At the DFT-HSE06 level, a V_O complex with 2 N replacing 2 neighboring O, near the a-HfO2/a-In2O3 interface (5.4 Å into the amorphous HfO2 from interface 1) (remark: one site in one model; a metastable level; involves a charge at which two N have bonded as N2 or its anion; the defect moves or rebonds away from this site; includes a wider rearrangement of the stack; an unsure charge correction; this method missed its lab check) shows a (+5/+4) charge transition level above the VBM of amorphous In2O3 of 1.98 eV.